wurtzite MgSe in P63mc, +0.75% uniaxial strain along [1-100] by GGA-PBEsol -> minimum optical phonon frequency ω_min at the Γ point (imaginary modes negative) 54.00 cm⁻¹
N in P63/mmc by PBEsol+D3(BJ) -> average volume per atom 21.1 Å³/atom